| crystal | symmetry | method | remark | energy of mixing from NaO3Br and NaO3I in the P213 structure [meV/atom] |
|---|---|---|---|---|
| ordered NaO₃I₀.₅Br₀.₅ | P2₁ | r2SCAN | doubtful: it includes the strain energy of another functional's geometry | 4.358 |